Simulation summary

Task: estimate the MACE-MPA-0 (machine-learned potential) result for a hexagonal Ti3Ru2Sn3(10-10) slab in P-62m (6.3 Å slab).
Answer: specific surface energy 1.67 J/m²

Q: What does r²SCAN+rVV10 give for a trigonal SrPtPdO6(11-20) slab in P312 (7.8 Å slab)?
A: The specific surface energy is 1.54 J/m².